1. Li<sub>9</sub>BiSb<sub>2</sub> [No. 71], (001) plane strained biaxially by -0.75%: HSE06 (remark: doubtful) average electron effective mass 0.33 m_e
2. LaSnO<sub>2</sub>Br [No. 107]: revTPSS average electron effective mass 0.46 m_e
3. GeH<sub>3</sub>Cl [No. 36], external pressure of 1 GPa: r²SCAN+D3(BJ) average electron effective mass 0.52 m_e
4. Sc2Se3 [Fddd], -1.5% uniaxial strain along [001]: BEEF-vdW (remark: doubtful) average electron effective mass 0.46 m_e
5. MnAl<sub>2</sub>TiO<sub>6</sub> [No. 146]: HISS (remark: not the ground state; doubtful) average electron effective mass 3.87 m_e
6. LiNbO3-type ZnGeO3 [R3c]: HSE06 average electron effective mass 0.27 m_e
7. GeIn<sub>2</sub>Te<sub>4</sub> [No. 82]: revTPSS average electron effective mass 0.56 m_e
8. Cs<sub>2</sub>PbZn<sub>2</sub>S<sub>4</sub> [No. 12], (001) plane strained biaxially by -0.8%: SCAN average electron effective mass 0.50 m_e
9. Pb6SSeTe4 [Cm]: AM05 average electron effective mass 0.14 m_e
10. MgGa<sub>2</sub>SnN<sub>4</sub> [No. 25]: r²SCAN average electron effective mass 0.15 m_e
11. rhombohedral KNbO3 [R3m], -4.5% biaxial strain in the (11-20) plane: PBEsol average electron effective mass 0.43 m_e
12. C22H14N2 [P21/c], at 2 GPa: HSE06+D3 average electron effective mass 1.23 m_e
13. C<sub>8</sub>H<sub>2</sub>I<sub>4</sub>O<sub>4</sub> [No. 12]: vdW-DF-cx (remark: doubtful) average electron effective mass 0.97 m_e
14. C<sub>3</sub>H<sub>9</sub>In [No. 86], external pressure of 3 GPa: vdW-DF-cx average electron effective mass 0.81 m_e
15. InBiS [No. 12]: MS1 average electron effective mass 0.12 m_e
16. RbCN [No. 160], using the KCN cell parameters: HSE06 average electron effective mass 0.75 m_e
17. Ga<sub>2</sub>Si<sub>2</sub>O<sub>7</sub> [No. 12], [001] axis strained uniaxially by -2.4%: TASK average electron effective mass 0.45 m_e
18. PbIn<sub>2</sub>SnO<sub>6</sub> [No. 148]: GLLB-SC average electron effective mass 0.34 m_e
19. InGaS<sub>3</sub> [No. 36], [001] axis strained uniaxially by -1%: r²SCAN+D3(BJ) average electron effective mass 0.24 m_e
20. Sc2GeO5 [C2/c], -1% uniaxial strain along [010]: r²SCAN+rVV10 average electron effective mass 0.85 m_e
21. anatase TiO<sub>2</sub>, strained +1.12% in shear between [001] and [100]: GLLB-SC average electron effective mass 0.80 m_e; vs measured: unstrained TiO2 (anatase, I41/amd): electron mass 1 m_e (approximate)
22. SrLaGaO<sub>4</sub> [No. 107]: HSE06 average electron effective mass 0.58 m_e
23. Mg4WTe3O16 [C2], -1% biaxial strain in the (001) plane: r²SCAN average electron effective mass 0.59 m_e
24. chalcopyrite CuAlTe<sub>2</sub>, (001) plane strained biaxially by +3%: HSE06 average electron effective mass 0.14 m_e
25. RbMgP [P4/nmm]: rSCAN average electron effective mass 0.21 m_e
26. CH3F [P21/c]: r²SCAN+D3(BJ) average electron effective mass 1.02 m_e
27. Rb<sub>2</sub>SCl<sub>4</sub>Br<sub>2</sub> [No. 139]: optPBE-vdW average electron effective mass 0.55 m_e
28. GaAlB<sub>2</sub>P<sub>4</sub> [No. 156]: PBEsol (remark: doubtful: the gap is so narrow that the bands may be inverted) average electron effective mass 0.40 m_e
29. C4Br4S3 [P-1], at 1 GPa: r²SCAN+D3(BJ) average electron effective mass 1.32 m_e
30. Rb<sub>2</sub>LiAsF<sub>6</sub> [No. 225], uniaxial strain ∥ [001]: -3.6%, transverse dimensions constant: PBEsol average electron effective mass 1.28 m_e
31. C10H14N4NiO10 [P-1]: r²SCAN+rVV10 (remark: doubtful) average electron effective mass 6.87 m_e
32. Ba<sub>2</sub>InGaO<sub>5</sub> [No. 8], (001) plane strained biaxially by -0.5%: PBEsol average electron effective mass 0.32 m_e